{"compound": "complex of added H and an O dangling bond (two Hf nearest neighbors) in the vicinity of the a-HfO2/single-layer WS2 interface", "system": "depth in a-HfO2 = 1.2 Å, relative to interface 1", "method": "HSE06+D3(BJ)", "remark": "one site in one model; a lower structure may be missing; not checked against measurements", "binding energy (positive if bound) relative to a free H atom (charge 0 before and after) [eV]": 5.28, "binding energy (positive if bound) relative to a free H atom (Fermi level at the VBM of monolayer WS2) [eV]": 4.89, "binding energy (positive if bound) relative to a free H atom (Fermi level at mid-gap of monolayer WS2) [eV]": 3.86, "binding energy (positive if bound) relative to a free H atom (Fermi level at the CBM of monolayer WS2) [eV]": 2.83}
{"compound": "alpha-Al2O3", "space_group": "R-3c", "system": "defect pair of C replacing Al and Zr replacing Al (C_Al–Zr_Al), charge +1, spin 1/2, about C3 symmetry, nucleus: Al with 6 O at 1.84 to 1.96 Å, 2.96 Å from the atom with the most spin, mean of 3 alike", "method": "r2SCAN on HSE06 geometries", "remark": "this charge is never the stable one", "quadrupole coupling eQVzz/h of ²⁷Al [MHz]": 5.24, "net spin on the atom (in its Voronoi cell) [electrons]": 0.003}
{"compound": "N3Nb4", "space_group": "I4/mmm", "system": "Na impurity, rich limits from the elemental reference phases or the onset of spontaneous vacancy formation, neglecting secondary compound phases", "method": "r2SCAN", "remark": "this method missed its lab check", "equilibrium activation energy of diffusion by Nb vacancies, from its most stable site (Nb-rich) [eV]": 5.25, "equilibrium activation energy of diffusion by Nb vacancies, from its most stable site (N-rich) [eV]": 3.62}
{"compound": "α-cristobalite SiO2(101) with 2.4 OSiMe3 and 2.4 OH per nm²", "system": "Cl atom (bonded to Mo; accepting an H bond from O; one of 2 alike) of intact adsorbed MoCl5, coverage 0.61 per nm²", "method": "PBEsol ΔSCF on r2SCAN+rVV10 geometries", "remark": "not checked against measurements; one of several forms of this termination", "core-level Cl 2p3/2 binding-energy shift (relative to Cl bonded to H in gaseous HCl) [eV]": -3.70}
{"compound": "Cu2O", "space_group": "Pn-3m", "system": "defect pair of N replacing O and N replacing O (N_O–N_O), minimum-energy configuration at every charge state", "method": "HSE06", "remark": "the spin is unsure; the supercell may bias an open shell's anisotropy; not checked against measurements", "slope of the formation energy with tensile biaxial strain in the (001) plane (charge +1, Fermi level at the valence band top, minimum over orientations) [meV/%]": -41, "slope of the formation energy with tensile biaxial strain in the (001) plane (charge +1, Fermi level at the valence band top, maximum over orientations) [meV/%]": 58, "slope of the formation energy with tensile strain under uniaxial stress along [110] (charge +1, Fermi level at the valence band top, minimum over orientations) [meV/%]": -14, "slope of the formation energy with tensile strain under uniaxial stress along [110] (charge +1, Fermi level at the valence band top, maximum over orientations) [meV/%]": 20}
{"compound": "perovskite-type BaTiO3/BaSnO3 superlattice with (001) interfaces", "system": "2 and 2 cation planes in turn, stress-free, space group Amm2, pseudocubic axes a ≤ b, single domain at 0 K and fixed strain", "method": "r2SCAN+rVV10 with PBEsol's Born charges and ε∞", "remark": "this method missed its lab check", "mean static permittivity": 24.2, "static permittivity normal to the layers": 28.3, "static permittivity along a": 22.2, "static permittivity along b": 22.2, "static permittivity along c": 28.3}
{"compound": "m-HfO2", "system": "defect pair of S replacing O and an O-site vacancy (S_O–V_O), O sites with 3 Hf ligands, mean bond length 2.08 Å, and 3 Hf ligands, mean bond length 2.08 Å, net spin moment 1 μB when the charge is +1 and 0 μB when it is 0, metastable geometry at charge 0", "method": "HSE06", "mass-weighted displacement ΔQ between the charge states (+1/0) [amu^½ Å]": 3.35, "largest displacement of an atom between the charge states (+1/0) [Å]": 0.15}
{"compound": "Cl-exchanged Ge(111):H (one H per top Ge atom) with 4.8 H per nm² converted to Cl", "system": "removal of one surface atom as GeCl(g), surface area of 1.25 nm² per cell", "method": "rev-vdW-DF2//r2SCAN+rVV10", "remark": "not checked against measurements; an upper bound", "removal energy (at the easiest site found, with any ligands taken from the surface) [eV]": 3.90}
{"compound": "gas-phase conversion of SiHF2CH3 to SiHF3 via protonolysis by HF with release of CH4", "method": "ωB97X-D3(BJ)", "reaction entropy at 298 K and 1 bar [J/(mol K)]": -15.2, "zero-point contribution to the reaction enthalpy [kJ/mol]": 4.8}
{"compound": "gallium zinc oxide (amorphous, 2 Ga per 1 Zn)", "system": "mean spectrum of 8 random O atoms, defect-free quenched configuration #2, spectral broadening 1 eV, measured ZnO peak used as the energy calibration standard", "method": "r2SCAN with a full core hole", "remark": "not checked against measurements; a learned potential made the glass", "peak cross-section of the O K-edge absorption (the only peak) [Mb]": 1.10}
{"compound": "interstitial O near the a-Al2O3/a-InGa3Zn2O8 interface", "system": "on the a-InGa3Zn2O8 side, 6.9 Å from interface 2, bonds: 2 O at charge +2, 1 Ga and 2 In at charge -2", "method": "HSE06", "remark": "one site in one model; this method missed its lab check", "isotropic O-17 hyperfine coupling of the atom with the most spin (charge state +1) [MHz]": -50.6}
{"compound": "interstitial Rh in a-SiOₓ with stoichiometry parameter x = 1.75", "system": "most stable site in each amorphous cell, cell-averaged", "method": "HSE06 on r2SCAN geometries", "remark": "not checked against measurements; the glass is a bond-switching model", "transition level above valence band (+1/0) [eV]": 2.75, "transition level above valence band (0/-1) [eV]": 3.27}
{"compound": "Ta on Hf's site near the interface of amorphous HfO2 on amorphous SiO2", "system": "0.1 Å into the amorphous HfO2 from interface 2, at a site bonded to 7 O", "method": "HISS", "remark": "one site in one model; includes a wider rearrangement of the stack; the same calculation in HSE06 missed its lab check", "effective correlation energy U (charge 0) [eV]": -0.01}
{"compound": "Pt(111)-(2×2)-O (θ = 1/4, fcc sites)", "system": "C atom (in C2H3O; bonded to O and C, and to O of the surface) of reacted acetic acid (split into C2H3O (on O and Pt) and OH (on Pt)), at a coverage of 0.94/nm²", "method": "r2SCAN+rVV10", "remark": "other products may be lower", "bond length C-O [Å]": 1.27, "bond length C-C [Å]": 1.50, "bond length C-O (to the surface) [Å]": 1.27, "height above the adsorbate-free surface's top heavy atom [Å]": 1.5}
{"compound": "amorphous In-Ga-Zn-O (In:Ga:Zn = 4:1:1)", "system": "In atom (bonded to 5 O; to 4 O without the defect; 3.39 Å from the defect) at interstitial H (charge -1; as a hydroxyl; nearest metals In at 2.6 Å, In at 2.6 Å, In at 2.7 Å, Ga at 3.1 Å and In at 3.1 Å)", "method": "LAK on r2SCAN geometries", "remark": "such values missed their lab check, which had only other elements; a learned potential made the glass; metals trap two of the electrons, and in HSE06 such forms are almost never as stable as charge +1; includes a lasting rearrangement of the glass", "quadrupole coupling C_Q of ¹¹⁵In [MHz]": 209}
{"compound": "the reaction HfH(cyclo[CCHCHCHCH])Cp(NH)Cl* → HfH(cyclo[CCHCHCHCH])Cp(NH)* + Cl* on Hf/N-terminated HfN(100)", "method": "optB88-vdW//rev-vdW-DF2", "remark": "this method puts whole depositions too far uphill", "reaction energy (each species adsorbed separately) [eV]": -0.10}